Calculated properties

Task: estimate the r2SCAN+D3(BJ)-ATM+SOC result for Hf6Ta4Ga5Ge (Amm2, #38) (two widely spaced dopants).
Answer: density of states N(E) averaged over approximately EF ± 0.4 eV 0.415 states/eV per atom

Task: estimate the PBEsol result for V3P (I-4, #82).
Answer: density of states N(E) averaged over approximately EF ± 0.4 eV 0.879 states/eV per atom, G_Hill 104.5 GPa, VRH Young's modulus 270.7 GPa, elastic stiffness c11 324.3 GPa, elastic stiffness c12 182.6 GPa and elastic stiffness c13 144.8 GPa

Task: estimate the r2SCAN+rVV10 result for a neutral N vacancy (next to 6 Ta) in Ta2WCN2 (P3m1, #156) (supercell of 24 atoms).
Answer: density of states N(E) averaged over approximately EF ± 0.4 eV 0.228 states/eV per atom

Task: estimate the r2SCAN+rVV10 result for infinite-layer LaNiO2.
Answer: density of states N(E) averaged over approximately EF ± 0.4 eV 0.131 states/eV per atom, spin polarization near the Fermi level 50.37 % and largest atomic spin magnetic moment 0.940 Bohr magnetons

Q: What does r²SCAN give for Ni substituting for Pd in Zr3PtPd2Al3 (P31m) (1 in 6)?
A: The density of states N(E) averaged over approximately EF ± 0.4 eV is 0.604 states/eV per atom.

Q: What does HSE06 give for a neutral B vacancy (10-fold site) in Co4B3 (C2/c, #15) (supercell of 42 atoms) (remark: doubtful: the cells may be in different spin or electronic states, so their differences needn't come from the stated change)?
A: The density of states N(E) averaged over approximately EF ± 0.4 eV is 0.148 states/eV per atom, the spin polarization near the Fermi level is 41.95 %, the total spin moment per cell is 33 Bohr magnetons and the largest atomic spin magnetic moment is 1.812 Bohr magnetons.

Q: What does r2SCAN+SOC give for Al at the B position in SrIr2B2 (Fddd, #70) (1/12 substitution)?
A: The density of states N(E) averaged over approximately EF ± 0.4 eV is 0.188 states/eV per atom.

Task: estimate the HSE06 result for Sr2Au3Zn4Sn (P-4m2).
Answer: density of states N(E) averaged over approximately EF ± 0.4 eV 0.373 states/eV per atom